Simulation summary

ordered PbS0.2Se0.8(0 0 1) surface (I4/m) (12.1 Å thick layer) was studied in r2SCAN, where its E_surf equals 0.21 J m-2.

A neutral C vacancy (2-fold site) in PbC4O4 (I41/amd) (36-atom cell, from the pure elements) was studied in LDA (remark: doubtful: it includes the strain energy of another functional's geometry), where its formation energy E_f equals 1.56 eV.

Within LDA, Si substituting for As (site 2 of 5) in Ga2Al4As5Sb (Cm) (1 in 15) (remark: doubtful: it includes the strain energy of another functional's geometry) is found to have a substitution energy of 1.72 eV.

The (010) surface of InAl3P4 (Cm) (7.9 Å film) was studied in LDA (remark: doubtful: it includes the strain energy of another functional's geometry), where its E_surf equals 0.90 J m-2.

A neutral Ge-on-Au antisite (5-fold site) in Sr2Au3Sn4Ge (P-4m2) (30-atom cell, from the pure elements) was studied in SevenNet-0 (machine-learned potential), where its formation energy E_f equals 0.64 eV.

Within PBEsol, Sn3Ge8Si3 (Cm) (remark: doubtful: it relaxed to a cell whose proportions differ from the given one's by over 8%) is found to have a D(E) averaged from about 0.4 eV below to about 0.4 eV above EF of 0.100 states/eV per atom.

The (110) surface of VMn2Ga (Fm-3m) (4.1 Å film) was studied in PBEsol (remark: doubtful), where its D(E) averaged from about 0.2 eV below to about 0.2 eV above EF equals 0.816 states/eV per atom, its spin polarization near the Fermi level equals -34.79 % and its highest spin moment of any atom equals 2.264 Bohr magnetons.

Within r2SCAN, BiSb3Se6(0 1 0) surface (P2_1/m) (8.0 Å thick layer) is found to have an E_surf of 0.16 J m-2.

Within r2SCAN, Fe6IrAl (C2/m) is found to have an average volume per atom of 12.5 Å^3/atom.

CsRbPtC2 (P3m1) was studied in HLE17, where its average electron effective mass equals 0.51 m_0.

Within SevenNet-0 (machine-learned potential), the neutral germanium vacancy (V_Ge) in TiHfGe (P4/nmm) (supercell size: 24 atoms, reference: pure elements) is found to have a formation energy E_f of 3.53 eV.

Within r2SCAN, Mg6Zn2Se5STe2 (Fmm2) (remark: doubtful) is found to have a hole effective mass mh* harmonically averaged over directions of 0.708 m_0.

W3Nb5 (P4/mmm) was studied in PET-OMat-S (machine-learned potential), where its softest optical mode frequency at q = 0 (negative if unstable) equals 42.81 cm⁻¹.

Co6BaAs4 (I4/mmm) was studied in HSE06, where its D(E) averaged from about 0.4 eV below to about 0.4 eV above EF equals 0.343 states/eV per atom.

VCsSe2(0 0 1) surface (C2/c) (5.3 Å thick layer) was studied in PBEsol+SOC (remark: doubtful: it includes the strain energy of another functional's geometry), where its E_surf equals 0.48 J m-2.

PdPt3 (P6_3/mmc) was studied in MACE-MPA-0 (machine-learned potential), where its average volume per atom equals 15.7 Å^3/atom.

Within PBEsol, SnAgPd2(1 1 0) surface (Fm-3m) (4.5 Å thick layer) is found to have an E_surf of 1.09 J m-2.

Within vdW-DF-C09, a cadmium substitutional on magnesium (Cd_Mg) in Al2Pt2LaMg (P-3m1) (sublattice concentration 1/6) is found to have a D(E) averaged from about 0.4 eV below to about 0.4 eV above EF of 0.559 states/eV per atom.

Within r2SCAN, neutral molybdenum on the tantalum site (Mo_Ta) (site 2 of 2) in MoTa2ZrS8 (Pmm2) (supercell size: 24 atoms, reference: pure elements) (remark: doubtful: it includes the strain energy of another functional's geometry) is found to have a formation energy E_f of 0.82 eV.

Within SG4, Li4Ge2S3O3 (P1) (remark: doubtful: it includes the strain energy of another functional's geometry) is found to have an alloy formation enthalpy from the Imm2 parent compounds Li2GeO3 and Li2GeS3 of 123.7 meV/atom.

A thin film exposing the (010) face of ordered Mg0.5Cd0.5S (thickness ≈ 13 Å) was studied in HSE06, where its calculated Eg (direct) equals 2.277 eV.

TaSe2 (C2/m) was studied in HSE06+D3(BJ), where its D(E) averaged from about 0.4 eV below to about 0.4 eV above EF equals 0.384 states/eV per atom.

Within MACE-MPA-0 (machine-learned potential), NbLa6O12 (R-3) is found to have an average volume per atom of 16.3 Å^3/atom.

Al2NiPtTi2 (P-6m2) was studied in r2SCAN, where its cell length a equals 4.339 angstrom, its c-axis length equals 5.361 angstrom, its D_calc equals 7.664 g/cc, its mean nearest-neighbor separation equals 2.545 angstrom and its smallest interatomic separation equals 2.505 angstrom.